1. Ca2HfZrO6 [P2_1/c]: HSE06, of the electrons alone, at long wavelengths birefringence magnitude 0.014, index of refraction 1.982
2. ZnSc2Ga2O7 [P3m1]: r²SCAN mass density 5.05 g/cc, cohesive energy of the solid 5.66 eV per atom